With transition-state theory with Eckart tunneling on ωB97M-V//ωB97X-D3(BJ), we obtain for the gas-phase reaction CH3CH2SH + Si(OCH3)(OSiH3)3 → Si(OH)(OSiH3)3 + CH3CH2SCH3 (second reactant: a molecular model of a methoxy group; surface modeled: silica) (remark: not checked against measurements) a log10 of the reaction probability per collision (100 °C, high-pressure limit) of -46.7, a log10 of the reaction probability per collision (200 °C, high-pressure limit) of -38.3, a log10 of the reaction probability per collision (300 °C, high-pressure limit) of -32.8 and a log10 of the reaction probability per collision (400 °C, high-pressure limit) of -28.9. Calculations on the Al adatom on fcc Al(100) (larger 175-site slab cell, bulk-terminated surface) with DFT-r2SCAN (remark: this method missed its lab check) yield a migration barrier of 0.43 eV.